Computed values

Task: estimate the DFT-HSE06 result for a Mn-for-Ga substitution complexed with interstitial H in wurtzite gallium(III) nitride (charge 0, spin 5/2, about C3v symmetry, nucleus: Ga with 4 N at 1.93 to 2.00 Å, 2.73 Å from the atom with the most spin, mean of 3 alike).
Answer: ⁶⁹Ga nuclear quadrupole coupling eQV_zz/h 11.9 MHz, EFG asymmetry (Vxx − Vyy)/Vzz 0.77, spin-up minus spin-down electron count in the atom's Voronoi cell 0.005 electrons, p-orbital spin population in the atom's PAW sphere -0.003 electrons and d-projected spin magnetization within the atom's PAW sphere 0.005 electrons